DFT results

We ran r2SCAN meta-GGA on FeCoPd4Ni10 in C2/m (-1% uniaxial strain along [010]) and found that its net magnetic moment μ is 0.83 μ_B/atom.

When hexagonal MnPdP in P-62m (parallel spin configuration) is calculated with AM05, the net magnetic moment μ is 0.96 μ_B/atom.